Calculated properties

niobium (110)/orthorhombic perovskite-type calcium titanate (100) by r²SCAN+rVV10 (remark: this method failed a lab check: a work of adhesion's change between two substrates) => work of separation 2.17 J/m², work of adhesion (at most twice the metal's surface energy) 2.17 J/m², contact angle 97.2 degrees
cubic titanium nitride (100) grown on trigonal CaCd2Sb2 (10-11) by r²SCAN+rVV10 (remark: this method failed a lab check: work of separation) => work of separation 0.651 J/m²
P63/mmc Pt2Si3(0001) on Fm-3m CoSi2(111) by r²SCAN+rVV10 => work of separation 3.90 J/m², shortest distance across 2.21 Å, contact potential -1.38 eV
rock-salt potassium fluoride (100) grown on cubic magnesium selenide (100), lattice match 2 by r²SCAN+rVV10 => work of separation 0.376 J/m², shortest distance across 1.95 Å, interface dipole -2.86 eV